Simulation summary

[RPBE] diffusion of the Al vacancy along the Σ5 (210)[001] symmetric tilt grain boundary in L12 Al3Sc (remark: not checked against measurements): energy of the defect at the boundary minus that of the same defect in bulk Al3Sc = -0.74 eV
[r²SCAN+rVV10] antipolar orthorhombic (Pbca) HfO2 with Ta on 12.5% of the cation sites and N on 6.25% of the anion sites, stress-free, one quasi-random Hf28Ta4O60N4 cell: effective coordination number of oxygen = 3.4, average bond distance of O to its bonded neighbors = 2.126 Å
[r²SCAN+rVV10] NaCl-type Al0.75Sc0.25N with Hf on 12.5% of cation sites, compensated by 4.17% cation-site vacancies, fully relaxed, single Al28Sc12Hf6N48 SQS (remark: not checked against measurements): cell length a = 4.254 Å
[HSE06 on r²SCAN+rVV10 geometries] monoclinic (P21/c) Hf0.5Zr0.5O2 with Al on 3.12% and Ga on 3.12% of cation sites and compensating vacancies on 1.56% of O sites, fully relaxed, single Hf15Zr15AlGaO63 SQS (remark: not checked against measurements): highest occupied energy level vs. that of the polar Pca2_1 polymorph, aligned on the anions = 0.07 eV, ΔE_CBM vs polar Pca21 phase (anion alignment) = 0.23 eV
[CCSD(T)//ωB97X-D3(BJ)] gaseous C2F5Cl, name: chloropentafluoroethane (remark: not checked against measurements): adiabatic electron affinity (anion strongly elongated) = 0.54 eV
[HSE06] monoclinic HfO2 in P2_1/c, H_i-N_O, charge +1, spin 1/2, on the O site with 3 Hf at a mean 2.08 Å, about C1 symmetry, nucleus: Hf with 6 O at 2.03 to 2.21 Å and 1 N at 2.50 Å, 2.5 Å from the atom with the most spin (remark: this charge is never the stable one; the isotropic part lacks core polarization): ¹⁷⁷Hf HFC principal value Aii (lowest in magnitude) = -0.55 MHz, ¹⁷⁷Hf principal hyperfine coupling constant (middle by magnitude) = -0.78 MHz, ¹⁷⁷Hf A-tensor eigenvalue of largest magnitude = 17.1 MHz
[RPBE-D3//r²SCAN+rVV10] CF2 adsorbed on silicon (100)-(2×1) with one NH2 and one H on every dimer, the NH2 groups lined up on the same side of the row, coverage 0.85 per nm², reacted: CHF2 (with H from the surface, on N) (remark: not checked against measurements; other products may be lower): reactive adsorption energy from the gas (negative if exothermic) = -2.64 eV
[ωB97M-V without VV10//ωB97X-D3(BJ)] gaseous SH(OEt), name: ethoxohydridosulfur (remark: not checked against measurements): orientationally averaged static electronic polarizability = 8.06 Å^3
[ωB97M-V/C-PCM//B3LYP-D4] the aqueous cleavage of the Si-O bond of Si(OSiH3)2(CH3)-OSiH3 (a cluster model of a low-k organosilicate) by HCl, 3 further explicit waters, etchant at 1 mol/L, its parts already together, direct path with no adduct (remark: this method missed its lab check): reactant-complex free energy at 25 °C, referenced to the free reactants = 35.7 kJ/mol, Gibbs energy of activation Δ‡G with respect to the separate reactants (Si-Cl forms as Si-O breaks, transfer of 2 H, T = 25 °C) = 89.0 kJ/mol, G(product complex) − G(separated reactants) at 25 °C = 68.8 kJ/mol
[LDA] polar Pca2₁ phase of HfO2 with 3.12 cat.% Sr and compensating vacancies on 1.56% of O sites, zero stress, single Hf31SrO63 SQS, homogeneous polarization switching via Pbcm, O ions crossing the cation planes (remark: not checked against measurements): energy barrier for polarization reversal = 160.9 meV per formula unit, total energy change on polarization reversal with the dopant configuration frozen = -0.2 meV per formula unit, spontaneous polarisation along c, taken as half the switched charge = 65.4 μC/cm²
[r²SCAN] InGaZnO4 in a low-density amorphous state at 5.24 g/cm³, O atom (bonded to 1 In, 1 Ga and 1 Zn; 3.65 Å from the defect) at interstitial H (charge +1; as a hydroxyl; nearest metals Ga at 2.3 Å, Zn at 2.6 Å, In at 2.6 Å, Zn at 3.1 Å and Zn at 3.4 Å) (remark: not checked against measurements; a learned potential made the glass; without the cell's charged background, about 0.2 eV higher per unit of positive charge; with the core hole its sign may differ): initial-state chemical shift of the O 1s binding energy from its mean in the defect-free film = 0.02 eV, initial-state chemical shift of the O 1s XPS binding energy from the same atom's defect-free value = 0.11 eV
[r²SCAN molecular dynamics] bare Ru(0001) slab, one impact of a neutral 5 eV F atom, impact along the surface normal, target point offset 0.1 Å from the highest Ru, lateral distances 0.10 Å to top Ru and 1.48 Å to subsurface Ru (2.0 Å deep), substrate temperature 0 K (remark: not checked against measurements; one trajectory, not a mean): number of slab bonds that remain broken = 0.00
[PBEsol] polar Pca2₁ phase of Hf0.5Zr0.5O2 with 6.25 cat.% Sc and compensating vacancies on 1.56% of O sites, (111)-oriented film at -2% biaxial strain, single Hf15Zr15Sc2O63 special quasirandom structure (remark: not checked against measurements): cell length a = 5.183 Å, lattice parameter b = 4.996 Å, cell parameter c = 5.045 Å
[transition-state theory on r²SCAN+rVV10] amorphous Al2O3 surface with an OH density of 7.2 nm⁻², dichlorodimethylsilane adsorbed, A = 1.11 nm², P = 10 Pa (remark: not checked against measurements; one patch of a glass that a learned potential made; the slab has a lower form): log10 θeq of the intact molecule at 250 °C, neglecting reactions = -5.4
[r²SCAN+rVV10] pristine rutile TiO2(110), reaction Ti* + ZrCl4(g) → [1 Zr in Ti's place]* + TiCl4(g) at a top Ti atom (originally bonded to 5 O), 1.15 nm² supercell (remark: not checked against measurements; sensitive to the slab's thickness): reaction energy for the conversion step = 0.10 eV
[r²SCAN+rVV10] bare Cu(111), Mo(CO)6 adsorbed, 0.88 nm² cell: change in surface dipole moment per simulation cell upon adsorption (positive when its positive end faces outward) = 0.01 e Å, Δφ on adsorption = 0.01 eV, zero-point correction to the adsorption energy, ΔE_ZPE = -0.06 eV, entropy change on adsorption (harmonic approximation, 250 °C, 1 bar) = -175 J/(mol K)
[optB88-vdW//rev-vdW-DF2] breakdown of CCHCCHO already adsorbed on molybdenum (321) into CCHO* and CHC* (remark: not checked against measurements): reaction energy for separately adsorbed reactants and products = -0.60 eV
[r²SCAN+rVV10] Ir(111)-(2×2) with 0.25 ML of O in fcc sites, surface Ir atom (bonded to 9 Ir, and to C of the adsorbate; 1.2 Å below the adsorbate-free surface's top heavy atom; one of 2 alike) beside reacted GaMe3 (split into CH3Ga (on Ir) and 2 × CH3 (on Ir)), coverage 0.98 × 10¹⁴ cm⁻² (remark: other products may be lower): Ir-Ir bond length (min) = 2.70 Å, longest Ir–Ir bond = 2.76 Å, Ir–C(ads) bond length = 2.11 Å
[r²SCAN+rVV10//rev-vdW-DF2] adlayer of Cp on Si-terminated TiSi(210) (axes b < c < a), supercell area of 1.95 nm² (remark: not checked against measurements; the surface itself rearranges): mean energy of formation per adsorbate from CH4(g) and H2(g) at 3.1 per nm² = 5.64 eV, mean energy of formation per adsorbate from CH4(g) and H2(g) at 3.6 per nm² = 5.77 eV, mean energy of formation per adsorbate from CH4(g) and H2(g) at 4.1 per nm² = 5.91 eV
[r²SCAN ΔSCF on r²SCAN+rVV10 geometries] AlN (0001) face with adsorbed fluorine (F/top-layer Al atomic ratio = 0.75), surface Al atom (bonded to 3 N, and to C of the adsorbate; 1.7 Å below the adsorbate-free surface's top heavy atom) beside reacted AlMe2Cl (split into C2H6Al (on Al and F) and Cl (on Al)), coverage 1.00 × 10¹⁴ cm⁻² (remark: its lab check passed, but had no case like this; the slab has an unscreened polarization field; the slab's own field lowers the top's lines by roughly 0.55 eV against the substrate's; other products may be lower): ΔBE(Al 2p3/2) vs. the substrate peak = 0.04 eV, Al 2p3/2 CLS in the initial-state approximation, relative to the substrate peak = -0.03 eV
[r²SCAN-D4//ωB97X-D3(BJ)] gaseous LuF3, name: lutetium trifluoride (remark: not checked against measurements): IE_v = 12.34 eV, IP_ad = 12.13 eV, EA_vert = 1.11 eV, adiabatic electron affinity = 1.29 eV, first VDE of the corresponding monoanion = 1.45 eV
[RPBE ΔSCF on r²SCAN+rVV10 geometries] clean, distorted cubic TaN(100) surface, surface Ta atom (bonded to 5 N, and to O of the adsorbate; 0.3 Å below the adsorbate-free surface's top heavy atom; one of 2 alike) beside intact adsorbed MoO2Cl2, coverage 0.65 × 10¹⁴ cm⁻² (remark: its lab check passed, but had no case like this; the thin slab distorts; the surface is metastable, as it has a lower form; the slab is probably too thin, so it may be 0.4 eV off; its calibration, in a metal, may not carry over): binding energy of the Ta 4f7/2 photoemission line (zero at the Fermi level, calibrated using one measured line) = 24.08 eV
[CCSD(T)//PBE0-D3(BJ)] gas-phase reaction WOF4 → WF4 + O (remark: not checked against measurements): bond dissociation enthalpy at 298 K = 689.8 kJ/mol
[r²SCAN] a-InGaZnO (In:Ga:Zn = 5:1:6), Zn atom (bonded to 4 O; 3.24 Å from the defect) at an O vacancy (charge +2; the missing O was bonded to 4 In; nearest metals In at 1.7 Å, In at 2.1 Å, In at 2.3 Å, In at 2.5 Å and Zn at 3.2 Å) (remark: not checked against measurements; a learned potential made the glass; includes a lasting rearrangement of the glass; without the cell's charged background, about 0.2 eV higher per unit of positive charge; with the core hole its sign may differ): initial-state chemical shift of the Zn 1s binding energy from its mean in the defect-free film = 0.59 eV, initial-state chemical shift of the Zn 1s XPS binding energy from the same atom's defect-free value = 0.35 eV